According to DFT (PBEsol), a GaFeCsF₆(112̄0) slab (P312) (10.8 Å film) has an electron affinity of 3.7 eV.